Calculated properties

W substituted on the Co sublattice at the Si-terminated CoSi₂(111) ‖ Ru(0001) coincidence interface, one solute per 0.86 nm² of interface, lattice-matched at 7:13 surface cells with a 5.2° twist, mismatch strain of 2% and 2% taken up by Ru / RPBE (remark: not checked against measurements; an idealized interface, with no sites tried inside the Ru) / segregation energy from its most stable form, off the lattice sites beside an empty Co site, in bulk CoSi2 (negative if bound) (most stable site): -1.88 eV